Simulation summary

[LDA] monoclinic Ga3TeSeS (Cm, monoclinic): mean atomic volume = 24.8 A^3/atom
[GGA-PBEsol] orthorhombic NbPtAu(010) (Cmcm, orthorhombic), 14.9 Å thick film: E_surf = 2.77 J m⁻²
[r2SCAN+rVV10] tetragonal YFeSi (P4/nmm, tetragonal), neutral Fe monovacancy (VFe), 24-atom cell, chemical potentials of the pure elements (remark: doubtful: it includes the strain energy of another functional's geometry): E_form = 0.90 eV
[GGA-PBEsol] TiSiSb, slab model of the (100) surface, ~9 Å thick, indexed on the ordered crystal's axes, outermost Ti replaced by Zr: DOS within ~0.2 eV of E_F = 0.671 states/eV per atom
[GGA-PBEsol] FePtNi, slab model of the (100) surface, ~8 Å thick, indexed on the ordered crystal's axes, outermost Fe replaced by Co: work function = 5.23 eV
[HSE] orthorhombic Ir3Co(100) (Imm2, orthorhombic), 8.1 Å thick film: magnetization M = 0.88 Bohr magnetons per atom
[OFR2] cubic urania, neutral interstitial Cu atom (Cu_i), 24-atom simulation cell: net spin magnetic moment per cell = 15 μB, largest local spin magnetic moment μ_spin = 1.917 μB
[Stillinger-Weber (force field)] orthorhombic Hg4ZnSe2Te3 (Imm2, orthorhombic): modulus of rigidity (Hill average) = 17.02 GPa, E_Hill = 45.69 GPa, VRH Poisson's ratio = 0.342, longitudinal wave velocity of the polycrystalline aggregate = 3.029 km/s, isotropic aggregate V_S = 1.484 km/s, Debye temperature (elastic) = 159.2 K
[r²SCAN] monoclinic Cd3Zn2Te5 (Cm, monoclinic): mean atomic volume = 32.4 A^3/atom
[r2SCAN+rVV10] rhombohedral MgMn2F6 (R-3, rhombohedral): largest local spin magnetic moment μ_spin = 4.355 μB
[optB88-vdW] cubic BaNbO3, La dopant on a Nb site (LaNb), on 1 of 7 sublattice sites: DOS within ~0.4 eV of E_F = 0.233 states/eV per atom
[HISS] Sc2AsO (R-3m), Cl substituting for O, 14.3% Cl: DOS within ~0.4 eV of E_F = 0.276 states/eV per atom
[r²SCAN] triclinic SnGe2SiSeS7 (P1, triclinic): bulk elastic modulus = 22 GPa
[r²SCAN] tetragonal Sr2Mn3As2O2(100) (I4/mmm, tetragonal), 7.8 Å thick film: magnetization M = 1.52 Bohr magnetons per atom
[r²SCAN] trigonal TaSn2 (P3_112, trigonal), neutral interstitial O atom (O_i), 27-atom simulation cell: DOS within ~0.4 eV of E_F = 0.379 states/eV per atom
[r²SCAN] monoclinic Ru3Pt2Ni (Cm, monoclinic): Debye temperature (elastic) = 383.0 K
[HSE] trigonal PbCd2STe2 (P3m1, trigonal), Zn dopant on a Cd site (ZnCd) (next to 4 Te), on 1 of 8 sublattice sites: calculated largest gap near E_F = 1.690 eV, calculated occupied-unoccupied gap = 1.690 eV
[r2SCAN+rVV10] cubic FeCo2Ga (Fm-3m, cubic), Ti dopant on a Ga site (TiGa), on 1 of 8 sublattice sites (remark: doubtful): substitution energy E_sub = -0.34 eV
[GGA-PBEsol] tetragonal Ti4Fe(100) (I4/m, tetragonal), 7.1 Å thick film: work function = 3.59 eV
[GGA-PBEsol] hexagonal KCoCl3 (P6_3/mmc, hexagonal) (remark: without LO-TO splitting): highest Γ-point phonon frequency = 275 cm^-1
[r²SCAN] trigonal Cr2Mn(11-20) (P-3m1, trigonal), 9.8 Å thick film: work function = 4.96 eV
[r²SCAN] Ga4AlPSb4 (R3m): lattice constant a = 4.256 angstrom, unit cell dimension c = 52.02 angstrom
[r2SCAN+rVV10] rhombohedral TlCoB2O6 (R-3, rhombohedral), neutral antisite Co on the B sublattice (CoB), 30-atom cell, chemical potentials of the pure elements (remark: doubtful: it includes the strain energy of another functional's geometry): E_form = 3.60 eV
[HSE] rhombohedral BaPtAl2(11-20) (R3m, rhombohedral), 4.4 Å thick film: DOS within ~0.2 eV of E_F = 0.754 states/eV per atom